[r2SCAN on HSE06 geometries] m-HfO2, cadmium on the hafnium site, charge -1, spin 1/2, about C1 symmetry, nucleus: O with 2 Hf at 2.08 to 2.13 Å, 1 O at 2.39 Å and 1 Cd at 2.46 Å, with the most spin (remark: this charge is never the stable one): quadrupole coupling eQVzz/h of ¹⁷O = -11.3 MHz, net spin on the atom (in its Voronoi cell) = 0.629 electrons